DFT results

amorphous In-Ga-Zn-O (In:Ga:Zn = 1:3:6), O atom (bonded to 1 In, 2 Ga and 1 Zn at 1.84 to 2.11 Å), melt-quench model no. 3, without defects; HSE06 on r2SCAN geometries (remark: such values missed their lab check; a learned potential made the glass); NQCC C_Q for ¹⁷O 3.28 MHz
gas-phase dissociation GeMeI2⁺ → GeI2 + CH3⁺; ωB97M-V//ωB97X-D3(BJ) (remark: not checked against measurements); dissociation energy (T = 0 K) 3.93 eV
α-alumina [R-3c], substitutional Si impurity at the Al site paired with a H interstitial defect, charge -1, spin 1/2, about C3 symmetry, nucleus: Si with 1 H at 1.41 Å and 3 O at 1.80 Å, part of the defect and with the most spin; HSE06 (remark: the isotropic part lacks core polarization); smallest-magnitude principal value of the ²⁹Si hyperfine tensor -2110 MHz; ²⁹Si hyperfine parameter A2 (principal values ordered by magnitude) -2110 MHz; ²⁹Si principal hyperfine coupling constant of largest magnitude -2271 MHz
Ge dangling bond back-bonded to three Ge atoms near the Al2O3/Ge(001) interface, 0.7 Å into the Ge from interface 1, the upper (001) face of Ge against Al2O3, total charge 0, reaction: Ge-H → bare Ge + H in a nearby bond; RPBE (remark: one path at one site in one model; the bonds that change differ from those named; may include a change elsewhere in the stack; not checked against measurements); total-energy change from initial to final state 0.65 eV